DFT results

[DFT-PBEsol] trigonal Ti3Si3CN5 [P3m1]: DOS near E_F (about ±0.4 eV) = 0.270 states/eV per atom
[TASK] hexagonal Zn4AlGaO7 [P63/mmc], +3% (0001) biaxial strain, out-of-plane dimension fixed: calculated band gap = 2.6 eV
[DFT-HSE06] cubic LaZn3O4 [Pm-3n]: calculated band gap = 0.0 eV
[v2-sregTM] cubic Ba2TiTaO6 [Fm-3m]: DOS near E_F (about ±0.2 eV) = 0.226 states/eV per atom
[DFT (LDA)] tetragonal TiNbO4 [I-4m2], [100], [001] shear strain component = +6.75%: DOS near E_F (about ±0.2 eV) = 0.704 states/eV per atom, spin polarisation near the Fermi level = 43.88 %, largest atomic spin magnetic moment = 0.288 μB
[vdW-DF] Cd2HgS2Se [Imm2]: θ_D from the mean sound velocity = 165.0 K
[DFT-r2SCAN] trigonal LaNiO6Br [P312], using the LaNiO6I cell parameters: C44 = 43.85 GPa, largest atomic spin magnetic moment = 1.670 μB, Hill-averaged Poisson ratio = 0.299, longitudinal wave speed c_L in a polycrystal = 5.767 km s⁻¹, speed of sound (shear waves, polycrystal) = 3.087 km s⁻¹, θ_D from the mean sound velocity = 431.7 K
[BEEF-vdW] hexagonal CaHgGe [P63/mmc]: ΔE_f = -0.3 eV/atom
[vdW-DF3-opt2] monoclinic CsKGe2H6 [Pm]: ΔE_f = -0.2 eV/atom
[r2SCAN+rVV10] monoclinic Mo4ZrSTe9 [Cm]: Mo-site bond distance averaged over the first neighbor shell = 2.733 Å
[DFT-HSE06] tetragonal CSe2 [P42/mnm], P41212 before optimization: calculated band gap = 2.6 eV
[rVV10] triclinic C6H14Fe2N4O4Se2 [P-1] (remark: without LO-TO splitting): top zone-centre optical mode = 3052 cm-1
[r2SCANh] rhombohedral CsTmS2 [R-3m], +2% (0001) biaxial strain, out-of-plane dimension fixed: largest atomic spin magnetic moment = 1.819 μB
[DFT-HSE06] D0a NbPt3: DOS near E_F (about ±0.2 eV) = 0.387 states/eV per atom
[HSE06@PBE] trigonal ZrSiC2 [P3m1], (0001) in-plane biaxial strain of -0.75%: calculated smallest valence-to-conduction band gap at the same k-point = 0.819 eV
[HSE12] orthorhombic Mn6C2O [Cmmm]: net magnetic moment μ = 2.4 μ_B/atom